Computed values

Compound, Case, Functional, Remark, Reaction energy ΔE for taking up the ligand [eV]
"α-AlF3(01-12), six-coordinated site", "reaction AlCl* + F* + HCl(g) → AlCl2* + HF(g) at a top Al atom (originally bonded to 6 F), 1.92 nm² cell", r2SCAN+rVV10, not checked against measurements; a state may be metastable, 0.89